Simulation summary

When the (110) facet of Pd<sub>2</sub>H<sub>3</sub> (Fdd2, no. 43) is calculated with DFT (r2SCAN), the specific surface energy is 0.37 J m⁻². When SrCoAl<sub>4</sub> (Pmma, no. 51) is calculated with DFT (r2SCAN), the ΔH<sub>f</sub> is -0.36 eV per atom. We ran r2SCAN+rVV10 on the (201) facet of SrZn<sub>2</sub>Sb<sub>2</sub> (P4/nmm, no. 129) and found that its work function is 3.83 eV. When BeP<sub>2</sub> (beryllium diphosphide) (P4<sub>1</sub>2<sub>1</sub>2, no. 92) is calculated with DFT (r2SCAN), the V/N is 16.4 A^3/atom. When ZnAlAsSe (R3m, no. 160) (temperature: 300, grain: 20) is calculated with hybrid DFT (HSE06), the κ<sub>L</sub>,c (300 K, BTE, HSE06) is 16.11 W m⁻¹ K⁻¹. We ran r2SCAN+rVV10 on the (11-20) facet of LiBiSe<sub>2</sub> (P3m1, no. 156) and found that its specific surface energy is 0.51 J m⁻². We ran DFT (r2SCAN) on BeW<sub>6</sub>O<sub>12</sub> (R3, no. 146) and found that its α<sub>V</sub>/3 at room temperature (r2SCAN, full QHA) is 3.7 ×10⁻⁶ K⁻¹ and its percentage of the positive CTE contribution offset by negative-Grüneisen modes at room temperature (r2SCAN) is 3 %. When Be3In2Te4 (I-4m2) is calculated with DFT (r2SCAN), the shear elastic modulus is 23 GPa and the Young's modulus E is 58 GPa. We ran Boltzmann equation in r2SCAN on Be2GeSiN4 (Pmc21) and found that its off-diagonal share of the lattice thermal conductivity at room temperature from r2SCAN Boltzmann transport is 0.00 %, its κ<sub>L</sub>,max/κ<sub>L</sub>,min at room temperature (r2SCAN, BTE) is 3.46, its r2SCAN BTE phonon thermal conductivity κ<sub>ph</sub> in the direction of poorest heat conduction at room temperature is 43.29 W m⁻¹ K⁻¹, its r2SCAN BTE mode-averaged phonon linewidth normalized by frequency at room temperature is 0.20 % and its average lattice thermal conductivity at room temperature (r2SCAN) is 91.5 W m⁻¹ K⁻¹. When Fe<sub>2</sub>Co<sub>7</sub>Al<sub>2</sub>B<sub>8</sub> (Immm, no. 71) is calculated with r2SCAN, harmonic, the lowest zone-centre optical mode frequency calculated with r2SCAN (negative if imaginary) is 78 cm^-1, the r2SCAN wavenumber of the highest optical mode at Γ excluding the non-analytical term is 785 cm^-1, the ω<sub>min</sub> at cell-doubling q-points (r2SCAN, negative if imaginary) is 38 cm^-1, the r2SCAN imaginary soft-mode frequency (most negative value, 0 if none) is 0 cm^-1, the highest frequency in the r²SCAN phonon dispersion is 810 cm^-1 and the mean phonon wavenumber at the r²SCAN level is 395 cm^-1. When BaBi6O (R-3m) is calculated with DFT (r2SCAN), the shear elastic modulus is 12 GPa and the Young's modulus E is 32 GPa. We ran DFT (r2SCAN) on GeMoN<sub>4</sub> (R3m, no. 160) and found that its net magnetization is 0.00 μB per atom. When Ca<sub>2</sub>Y<sub>4</sub>Te<sub>5</sub>Cl<sub>2</sub> (R-3m, no. 166) is calculated with r2SCAN+rVV10, the minimum plasma energy over polarizations is 0.13 eV, the ratio of the second-largest to the largest principal plasma energy is 1, the fraction of incident solar radiation absorbed by a flat surface is 55 %, the T<sub>vis</sub> (daylight, 200 nm thick film) is 5 %, the −ε<sub>1</sub>/ε<sub>2</sub> at 555 nm is 0.00 and the reflectance at 555 nm is 13 %. When the (011) facet of RbAgCdTe<sub>2</sub> (Pnma, no. 62) is calculated with r2SCAN+rVV10, the specific surface energy is 0.41 J m⁻². When the (101) facet of Tl<sub>5</sub>SrTiVS<sub>8</sub> (P2<sub>1</sub>, no. 4) is calculated with r2SCAN+rVV10, the IP is 5.30 eV. We ran DFT (r2SCAN) on LiAg<sub>4</sub> (I4/m, no. 87) and found that its theoretical density is 8.69 g/cm3, its energy relative to the most stable decomposition products is 0 meV/atom, its cohesive energy per atom is 2.71 eV per atom and its DOS(E<sub>F</sub>) is 0.25 per eV per atom. When VOF (I4/m) (temperature: 300) is calculated with r2SCAN+U, the r2SCAN+U BTE 4ph share of heat-carrying phonon scattering at room temperature is 4.6 % and the phonon mean free path at 50% cumulative lattice thermal conductivity at room temperature (BTE, r2SCAN+U) is 31.2 nm. When BiGaO<sub>3</sub> (Pc, no. 7) is calculated with DD-r2SCANH with spin-orbit coupling, the smallest vertical gap relative to the band gap E<sub>g</sub>, both from DD-r2SCANH is 0.59 eV. We ran DFT (r2SCAN) on YZrN<sub>2</sub> (Fd-3m, no. 227) and found that its V/N is 13.2 A^3/atom. We ran r2SCAN+rVV10 on the (110) facet of rocksalt gallium monotelluride (Fm-3m, no. 225) and found that its work function is 4.65 eV. We ran phonons at Γ and the response to a field (r2SCAN) on Ca<sub>3</sub>Hg<sub>3</sub>Sb<sub>4</sub> (I-43d, no. 220) (temperature: 300, bands: hse06, carriers: electrons, doping: 19) and found that its ε<sub>static</sub> as supplied to AMSET is 47.9 and its effective polar phonon energy is 10 meV. We ran DFT (r2SCAN) on KHg<sub>2</sub>NbMo<sub>2</sub>Te<sub>2</sub>Se<sub>4</sub> (Cm, no. 8) and found that its net magnetization is 0.00 μB per atom. When the (01-12) surface of SrZnBiH (P3m1) is calculated with DFT (r2SCAN), the specific surface energy is 0.59 J m⁻². When chromatite (calcium chromate(VI)) is calculated with r2SCAN+U, the ΔH<sub>f</sub> is -2.46 eV per atom. In experiments on CaCrO4 (I41/amd), the formation enthalpy is -337.1 kcal/mol.